DFT results

crystal; symmetry; case; theory; energy relative to the unstrained cell [meV/atom]; mean in-plane stress, positive in tension [GPa]
CoNiSi2; Pmn2_1; (001)-plane biaxial strain: -1%; PET-MAD-S 1.6 (machine-learned potential); 2.321; -3.223